Calculated properties

Cu3Ti3O8 in C2/m, monoclinic
functional: hybrid DFT (HSE06)
HSE06 frequency of the most intense IR mode: 226 cm^-1
integrated molar absorption coefficient of the strongest IR line at the HSE06 level: 5369 km/mol per formula unit
summed intensity of all IR-active modes per unit volume with the HSE06 hybrid functional: 124.82 km/mol per Å³
HSE06 IR intensity ratio I_max/ΣI: 28 %
highest Γ-point phonon frequency without LO–TO splitting (HSE06): 783 cm^-1